First-principles data

Compound, Functional, IE [eV], Electron affinity energy [eV]
Cl/Si(111), HSE06 hybrid DFT, 6.19, 5.06
⅔ CH3 + ⅓ I on Si(111) at −1.5% strain, r2SCAN, 4.51, 3.90
"diamond C(111) (θ_F = ⅔ ML, θ_H = ⅓ ML) under an applied strain of −2%", HSE06 hybrid DFT, 7.18, 1.85